DFT results

We ran HSE06 on an O vacancy near the Al₂O₃/In-terminated InAs(001) interface (1.1 Å into the amorphous Al2O3 from interface 2, the lower cation-terminated (001) face of InAs against Al2O3, at a site bonded to 2 Al + 1 In) (remark: one site in one model; one charge is only metastable; not converged with the cell's size; a lower structure may be missing; this method missed its lab check) and found that its ε(+2/+1) − E_VBM, InAs is 1.18 eV, its trap level (+2/+1) below EC of InAs is -0.94 eV, its ε(+2/+1) − E_VBM, a-Al₂O₃ is 3.06 eV, its EC − Et (+2/+1, a-Al₂O₃) is 2.38 eV, its ε(+2/0) − E_VBM, InAs is 0.82 eV and its trap level (+2/0) below EC of InAs is -0.57 eV.